Formula; Case; Theory; Remark; ¹⁷O NMR quadrupolar coupling parameter C_Q [MHz]
low-density amorphous structure of InGaZnO4 at 4.75 grams per cubic centimetre; "O atom (bonded to 1 In, 1 Ga and 2 Zn; 3.96 Å from the defect) at an O vacancy (charge 0; the missing O was bonded to 2 In, 1 Ga and 1 Zn; nearest metals Zn at 1.8 Å, Ga at 1.9 Å, In at 2.6 Å, In at 2.6 Å and Ga at 3.3 Å)"; LAK on r²SCAN geometries; "such values missed their lab check; a learned potential made the glass"; -2.60